First-principles data

Formula; Symmetry; System; Functional; Result
LiTi3Se6; P-3m1, No. 164; same cell size and shape as LiTi3S6; PBE+D3(BJ); mean density of states in a window of roughly ±0.2 eV centred on EF 0.390 states/eV per atom
Ti3Fe3Sn2; P-6m2; -; MACE-MPA-0 (machine-learned potential); heat of formation -0.13 eV atom⁻¹
ZrNb7N8; C2/m, No. 12; +2% (010) biaxial strain; PET-OMAD-S (machine-learned potential); "total energy per atom referenced to zero strain 11.63 meV per atom; direction-averaged in-plane stress σip (positive for tension) 8.124 GPa"
ordered FeGe0.5Si0.5; P-6m2, No. 187; +3% (0001) biaxial strain; PBEsol; "mean density of states in a window of roughly ±0.4 eV centred on EF 0.880 states/eV per atom; spin polarisation near the Fermi level -57.28 %; maximum spin magnetic moment on a single atom 1.115 Bohr magnetons; total energy per atom referenced to zero strain 28.76 meV per atom; direction-averaged in-plane stress σip (positive for tension) 10.76 GPa"